{"compound": "Au₃LaO₁₂Sc₄", "space_group": "Im3̄, No. 204", "system": "holes", "method": "HSE06+SOC", "thermoelectric power at 600 K and a carrier density of 1e+18 cm⁻³ [uV/K]": 801, "thermoelectric power at 600 K and a carrier density of 1e+19 cm⁻³ [uV/K]": 602, "thermoelectric power at 600 K and a carrier density of 1e+20 cm⁻³ [uV/K]": 404, "thermoelectric power at 600 K and a carrier density of 1e+21 cm⁻³ [uV/K]": 204}
{"compound": "tetragonal F₄LiY", "system": "CB electrons", "method": "HSE06+SOC", "thermoelectric power at 600 K and a carrier density of 1e+18 cm⁻³ [uV/K]": -626, "thermoelectric power at 600 K and a carrier density of 1e+19 cm⁻³ [uV/K]": -430, "thermoelectric power at 600 K and a carrier density of 1e+20 cm⁻³ [uV/K]": -248, "thermoelectric power at 600 K and a carrier density of 1e+21 cm⁻³ [uV/K]": -125}
{"compound": "BaIn₄Ir", "space_group": "Pmma, No. 51", "system": "CB electrons", "method": "HSE06+SOC", "thermoelectric power at 600 K and a carrier density of 1e+18 cm⁻³ [uV/K]": 9, "thermoelectric power at 600 K and a carrier density of 1e+19 cm⁻³ [uV/K]": 9, "thermoelectric power at 600 K and a carrier density of 1e+20 cm⁻³ [uV/K]": 9}
{"compound": "beta-GaS", "system": "holes", "method": "r²SCAN+SOC", "thermoelectric power at 600 K and a carrier density of 1e+21 cm⁻³ [uV/K]": 58}
{"compound": "ordered SnSe₀.₂S₀.₈", "space_group": "C2/m, No. 12", "system": "holes", "method": "HSE06+SOC", "thermoelectric power at 600 K and a carrier density of 1e+21 cm⁻³ [uV/K]": 59}
{"compound": "Ge₂LaLi", "space_group": "Pnma, No. 62", "system": "CB electrons", "method": "r²SCAN+SOC", "remark": "The undoped crystal's own electrons and holes change the coefficient by 10 μV/K or more up to 10²¹ per cm³ at 300 K, up to 10²¹ at 600 K and up to 10²¹ at 900 K, and the second set's often at heavier doping and lower temperature too. Those values, of which some even have their sign reversed, hang on the overlap, and on giving electrons and holes the same relaxation time. r2SCAN can close a real gap. HSE06 gives these bands no gap", "thermoelectric power at 600 K and a carrier density of 1e+19 cm⁻³ [uV/K]": 3, "thermoelectric power at 600 K and a carrier density of 1e+21 cm⁻³ [uV/K]": -8}
{"compound": "cubic double perovskite O₆Pb₂ScTa", "system": "holes", "method": "HSE06+SOC", "thermoelectric power at 600 K and a carrier density of 1e+18 cm⁻³ [uV/K]": 602, "thermoelectric power at 600 K and a carrier density of 1e+19 cm⁻³ [uV/K]": 404, "thermoelectric power at 600 K and a carrier density of 1e+20 cm⁻³ [uV/K]": 216, "thermoelectric power at 600 K and a carrier density of 1e+21 cm⁻³ [uV/K]": 98}
{"compound": "MgSiO3", "space_group": "Pbca", "system": "electrons", "method": "HSE06", "thermoelectric power at 600 K and a carrier density of 1e+18 cm⁻³ [uV/K]": -476, "thermoelectric power at 600 K and a carrier density of 1e+19 cm⁻³ [uV/K]": -282, "thermoelectric power at 600 K and a carrier density of 1e+20 cm⁻³ [uV/K]": -112}
{"compound": "Bi4SiSe7", "space_group": "P-3m1", "system": "holes", "method": "r²SCAN+SOC", "remark": "The undoped crystal's own electrons and holes change the coefficient by 10 μV/K or more up to 10¹⁹ per cm³ at 300 K, up to 10²⁰ at 600 K and up to 10²¹ at 900 K, and the second set's often at heavier doping and lower temperature too. Those values, of which some even have their sign reversed, hang on the gap, and on giving electrons and holes the same relaxation time. r2SCAN usually makes a gap too narrow. HSE06 gives these bands a gap of 0.22 eV", "thermoelectric power at 600 K and a carrier density of 1e+19 cm⁻³ [uV/K]": -34}
{"compound": "15R-SZn", "space_group": "R3m, No. 160", "system": "CB electrons", "method": "r²SCAN+SOC", "thermoelectric power at 600 K and a carrier density of 1e+18 cm⁻³ [uV/K]": -378, "thermoelectric power at 600 K and a carrier density of 1e+19 cm⁻³ [uV/K]": -191}
{"compound": "33R-SiC", "space_group": "R3m", "system": "holes", "method": "HSE06+SOC", "thermoelectric power at 600 K and a carrier density of 1e+18 cm⁻³ [uV/K]": 689, "thermoelectric power at 600 K and a carrier density of 1e+19 cm⁻³ [uV/K]": 491, "thermoelectric power at 600 K and a carrier density of 1e+20 cm⁻³ [uV/K]": 295, "thermoelectric power at 600 K and a carrier density of 1e+21 cm⁻³ [uV/K]": 118}
{"compound": "GaPt₂SbTi₂", "space_group": "I4̄2d, No. 122", "system": "CB electrons", "method": "HSE06+SOC", "thermoelectric power at 600 K and a carrier density of 1e+18 cm⁻³ [uV/K]": -744, "thermoelectric power at 600 K and a carrier density of 1e+19 cm⁻³ [uV/K]": -546, "thermoelectric power at 600 K and a carrier density of 1e+20 cm⁻³ [uV/K]": -350, "thermoelectric power at 600 K and a carrier density of 1e+21 cm⁻³ [uV/K]": -168}
{"compound": "rubidium-intercalated graphite (C₈Rb)", "system": "CB electrons", "method": "HSE06+SOC", "thermoelectric power at 600 K and a carrier density of 1e+21 cm⁻³ [uV/K]": -9}
{"compound": "BiTe", "space_group": "P-3m1", "system": "electrons", "method": "r²SCAN+SOC", "remark": "The undoped crystal's own electrons and holes change the coefficient by 10 μV/K or more up to 10²⁰ per cm³ at 300 K, up to 10²⁰ at 600 K and up to 10²⁰ at 900 K, and the second set's often at heavier doping and lower temperature too. Those values, of which some even have their sign reversed, hang on the overlap, and on giving electrons and holes the same relaxation time. r2SCAN can close a real gap. HSE06 gives these bands no gap", "thermoelectric power at 600 K and a carrier density of 1e+18 cm⁻³ [uV/K]": 6, "thermoelectric power at 600 K and a carrier density of 1e+19 cm⁻³ [uV/K]": 0, "thermoelectric power at 600 K and a carrier density of 1e+20 cm⁻³ [uV/K]": -63, "thermoelectric power at 600 K and a carrier density of 1e+21 cm⁻³ [uV/K]": -58}
{"compound": "CaGeZn", "space_group": "P6₃/mmc, No. 194", "system": "holes", "method": "r²SCAN+SOC", "remark": "The undoped crystal's own electrons and holes change the coefficient by 10 μV/K or more up to 10²⁰ per cm³ at 300 K, up to 10²⁰ at 600 K and up to 10²⁰ at 900 K, and the second set's often at heavier doping and lower temperature too. Those values, of which some even have their sign reversed, hang on the overlap, and on giving electrons and holes the same relaxation time. r2SCAN can close a real gap. HSE06 gives these bands no gap", "thermoelectric power at 600 K and a carrier density of 1e+20 cm⁻³ [uV/K]": -6}
{"compound": "CuRhS₄Sn", "space_group": "Imma, No. 74", "system": "holes", "method": "HSE06+SOC", "thermoelectric power at 600 K and a carrier density of 1e+18 cm⁻³ [uV/K]": 727, "thermoelectric power at 600 K and a carrier density of 1e+19 cm⁻³ [uV/K]": 529, "thermoelectric power at 600 K and a carrier density of 1e+20 cm⁻³ [uV/K]": 334, "thermoelectric power at 600 K and a carrier density of 1e+21 cm⁻³ [uV/K]": 165}